DFT-PBE gives Al1 Ga1 N1 Sb1 in Pmm2, No. 25 a D(E) averaged from about 0.2 eV below to about 0.2 eV above E_F of 0.302 states/eV per atom and an average Fermi velocity of 7.266 10⁵ m/s.